Computed values

BaClBr in P4/nmm was studied in r2SCAN (remark: without LO-TO splitting), where its highest optical phonon frequency at Γ equals 162 cm⁻¹. Ca<sub>2</sub>AgBr<sub>5</sub> in C2/c, monoclinic was studied in PBEsol (remark: without LO-TO splitting), where its highest optical phonon frequency at Γ equals 199 cm⁻¹.